DFT results

BaCaOS in Cmcm by DFT (PBEsol) (remark: doubtful) → hole mass (harmonic mean over directions) 0.825 m_e
SnSiO4 in P2, pressure: 3 GPa by revPBE+D3(BJ) → hole mass (harmonic mean over directions) 2.204 m_e
Rb2Se3 in Cmc21, -1.5% uniaxial strain along [010] by RPBE → hole mass (harmonic mean over directions) 1.454 m_e
TaNb3N4 in Pmm2, uniaxially strained by +1.5% along [010] by DFT (PBE) (remark: doubtful) → hole mass (harmonic mean over directions) 0.214 m_e
HfPtS2Se2 in Pm by DFT (PBE) → hole mass (harmonic mean over directions) 0.726 m_e
SnGe2O6 in C222 by r2SCAN meta-GGA (remark: doubtful) → hole mass (harmonic mean over directions) 3.664 m_e
SnGe4Te5 in Cm, biaxially strained by -1.2% in the (001) plane by DFT (PBE) → hole mass (harmonic mean over directions) 0.158 m_e, energy relative to the unstrained cell 2.152 meV/atom, mean in-plane stress, positive in tension -0.967 GPa
CdZn5S3Se3 in Cm by DFT-LDA → hole mass (harmonic mean over directions) 0.320 m_e
Sr2AlVO6 in Fm-3m by TPSS → hole mass (harmonic mean over directions) 1.055 m_e
TiCoBi in F-43m, keeping the ZrCoBi lattice by mBJ (remark: doubtful) → hole mass (harmonic mean over directions) 0.473 m_e, largest spin moment on one atom 0.654 μB
Al2Ga6Te3Se3S2 in Pm, pressure: 6 GPa by PBE+D3(BJ) → hole mass (harmonic mean over directions) 0.272 m_e
YSc2In3N6 in Imm2 by DFT (PBEsol) (remark: doubtful) → hole mass (harmonic mean over directions) 0.388 m_e
PbSnO3 in R32 by DFT (PBE) → hole mass (harmonic mean over directions) 1.044 m_e
LaYAl2O6 in I-42m by AM05 (remark: doubtful) → hole mass (harmonic mean over directions) 1.108 m_e
NaBiTi2O6 in P4mm, at 8 GPa by optB88-vdW → hole mass (harmonic mean over directions) 1.521 m_e
HfZrGe2O8 in I-4, -3% biaxial strain in the (001) plane by DFT (PBE) → hole mass (harmonic mean over directions) 1.528 m_e, mean in-plane stress, positive in tension -14.62 GPa
CaPbPt3O8 in R3m by DFT (PBEsol) → hole mass (harmonic mean over directions) 1.359 m_e
InGaAl2P4 in R3m, -1.5% uniaxial strain along [0001] by DFT (PBEsol) → hole mass (harmonic mean over directions) 0.356 m_e, energy relative to the unstrained cell 2.157 meV/atom, uniaxial stress, positive in tension -2.091 GPa
Li2SbNbO6 in R-3 by DFT (PBEsol) → hole mass (harmonic mean over directions) 2.173 m_e
SnSiSe4 in C2 by PBE+D3 → hole mass (harmonic mean over directions) 0.979 m_e
spinel ZnIn2O4 in Fd-3m by DFT (PBE) (remark: doubtful) → hole mass (harmonic mean over directions) 1.682 m_e
PbSnTi2O6 in P4/mmm, keeping the PbSnZr2O6 lattice by DFT (PBEsol) (remark: doubtful) → hole mass (harmonic mean over directions) 0.485 m_e
YAlSi2O7 in C2 by DFT (PBE) (remark: doubtful) → hole mass (harmonic mean over directions) 2.574 m_e
LiO4Cl in Cmcm by DFT (PBEsol) (remark: doubtful) → hole mass (harmonic mean over directions) 3.686 m_e
YGa2AlN4 in P3m1 by DFT (PBEsol) → hole mass (harmonic mean over directions) 0.847 m_e
BaSrScTaO6 in P4/nmm by DFT (PBEsol) (remark: doubtful) → hole mass (harmonic mean over directions) 1.251 m_e
Na4H3F in Pm-3m by rev-vdW-DF2 → hole mass (harmonic mean over directions) 1.488 m_e
LiNiO6Cl in P312, biaxially strained by +2% in the (11-20) plane by DFT (PBE) → hole mass (harmonic mean over directions) 4.195 m_e, energy relative to the unstrained cell 3.211 meV/atom, mean in-plane stress, positive in tension 2.947 GPa
GaAlO3 in R-3 by rSCAN → hole mass (harmonic mean over directions) 1.628 m_e
BaSrTi2O6 in R3m, +2% (0001) biaxial strain, out-of-plane dimension fixed by PBEsol+U → hole mass (harmonic mean over directions) 1.271 m_e
K2NiF4-type Sr2SnO4 in I4/mmm, biaxially strained by -1% in the (001) plane by r2SCAN meta-GGA → hole mass (harmonic mean over directions) 1.373 m_e, energy relative to the unstrained cell 2.525 meV/atom, mean in-plane stress, positive in tension -2.507 GPa
MgCdScGa3O8 in R3m, keeping the MgCdAlGa3O8 lattice by DFT (PBEsol) → hole mass (harmonic mean over directions) 1.075 m_e